Simulation summary

PBEsol gives Co₂PtNi₈ (C2/m) an isotropic aggregate VP of 5.948 km s⁻¹, a polycrystalline transverse sound velocity of 3.189 km s⁻¹ and a ΘD (elastic) of 478.7 K.
PBEsol predicts that ordered Sc₃As₂Te₀.₅S₀.₅ (C2/m) has an isotropic aggregate VP of 5.790 km s⁻¹, a polycrystalline transverse sound velocity of 3.423 km s⁻¹ and a ΘD (elastic) of 415.4 K.
PBEsol gives Ba₃Hf₂ZrP₆ (C2/m) an isotropic aggregate VP of 4.742 km s⁻¹, a polycrystalline transverse sound velocity of 2.716 km s⁻¹ and a ΘD (elastic) of 313.1 K.
r²SCAN predicts that TaMnCoAl (F4̄3m) has an isotropic aggregate VP of 6.368 km s⁻¹, a polycrystalline transverse sound velocity of 3.740 km s⁻¹ and a ΘD (elastic) of 527.3 K.
SevenNet-l3i5 (machine-learned potential) gives SrLaAgIn (F-43m) an isotropic aggregate VP of 3.160 km s⁻¹, a polycrystalline transverse sound velocity of 1.582 km s⁻¹ and a ΘD (elastic) of 168.1 K.
PBEsol gives Zr2Ir2SiGe (Pmn21) an isotropic aggregate VP of 5.572 km s⁻¹, a polycrystalline transverse sound velocity of 3.080 km s⁻¹ and a ΘD (elastic) of 404.4 K.
PBEsol predicts that TaVSi (P6̄2m) has an isotropic aggregate VP of 5.883 km s⁻¹, a polycrystalline transverse sound velocity of 3.175 km s⁻¹ and a ΘD (elastic) of 434.6 K.
PBEsol predicts that FePd₅Cu₆ (Immm) has an isotropic aggregate VP of 4.914 km s⁻¹, a polycrystalline transverse sound velocity of 2.241 km s⁻¹ and a ΘD (elastic) of 321.3 K.
PBEsol gives ordered Mo₀.₅W₀.₅Ru₂Ni₂ (Amm2) an isotropic aggregate VP of 6.036 km s⁻¹, a polycrystalline transverse sound velocity of 3.115 km s⁻¹ and a ΘD (elastic) of 445.8 K.
PBEsol gives RuFeP₂ (Pmc2₁) an isotropic aggregate VP of 7.273 km s⁻¹, a polycrystalline transverse sound velocity of 4.049 km s⁻¹ and a ΘD (elastic) of 586.0 K.
PBEsol predicts that LaAgInGa (F4̄3m) has an isotropic aggregate VP of 3.318 km s⁻¹, a polycrystalline transverse sound velocity of 1.332 km s⁻¹ and a ΘD (elastic) of 159.4 K.
HSE06 gives ordered Cs₀.₅Rb₀.₅NbN₂ (F4̄3m) an isotropic aggregate VP of 5.824 km s⁻¹, a polycrystalline transverse sound velocity of 2.703 km s⁻¹ and a ΘD (elastic) of 325.6 K.
r²SCAN predicts that Pt2Fe2NiSi2 (Cm) has an isotropic aggregate VP of 4.935 km s⁻¹, a polycrystalline transverse sound velocity of 2.324 km s⁻¹ and a ΘD (elastic) of 332.2 K.
PBEsol predicts that Cu2MoWO7 (P-1) has an isotropic aggregate VP of 4.092 km s⁻¹, a polycrystalline transverse sound velocity of 1.947 km s⁻¹ and a ΘD (elastic) of 284.7 K.
r²SCAN predicts that CaLa₃Pt₂Si₂ (Pm) has an isotropic aggregate VP of 3.720 km s⁻¹, a polycrystalline transverse sound velocity of 1.737 km s⁻¹ and a ΘD (elastic) of 197.7 K.
PBEsol gives Sc3HfZr2Ir6 (Cmmm) an isotropic aggregate VP of 4.619 km s⁻¹, a polycrystalline transverse sound velocity of 2.361 km s⁻¹ and a ΘD (elastic) of 307.7 K.